Calculated properties

With v2-sregTM, we obtain for Ti5Cr3N8 (P4mm) a density of states within about 0.4 eV of the Fermi level of 0.357 states/eV per atom, a spin polarisation near the Fermi level of -11.24 % and a largest spin moment on one atom of 2.430 μB.